Simulation summary

HSE06 hybrid DFT gives a B_Si-V_N pair in β-silicon nitride (charge -1, spin 1/2, on the N site with 3 Si at a mean 1.73 Å, about Cs symmetry, nucleus: N with 3 Si at 1.71 to 1.78 Å, 1.78 Å from the atom with the most spin) (remark: this charge is never the stable one) a principal ¹⁴N hyperfine value (smallest in size) of 16.0 MHz, a principal ¹⁴N hyperfine value (middle in size) of 16.2 MHz, a principal ¹⁴N hyperfine value (largest in size) of 19.2 MHz and a core-polarization part of the isotropic ¹⁴N hyperfine coupling of -0.61 MHz.